formula; space group; theory; V/N [Å3/atom]
BaRuAs; P4/nmm; PET-OMat-S (machine-learned potential); 29.7
Ca2Ag3AuSi2S8; P2; PET-OMAD-S (machine-learned potential); 20.7
La₄SSe₅; Immm; DFT-r2SCAN; 31.5
Ge₂Si₇C₃; Cm; DFT-r2SCAN; 15.1
Cu₄Al₃GaSe₂Te₆; P1; MACE-MPA-0 (machine-learned potential); 26.8
K₂MnI₃Cl₃; Fmm2; DFT-PBEsol; 31.2
Nb₂WCrC₂; P4mm; DFT-PBEsol; 12.1
Zn₂SnGeN₄; Pmn2₁; DFT-PBEsol; 12.3
TmH₃; P6₃/mmc; SevenNet-l3i5 (machine-learned potential); 9.0
TiSn3S3Se5; Pm; HSE06+D3; 24.7
Bi2Sb2S2TeSe3; Cm; PET-OMat-S+D3(BJ) (machine-learned potential); 27.5
Co₂Ni₃Cu; P4/mmm; SevenNet-0 (machine-learned potential); 11.3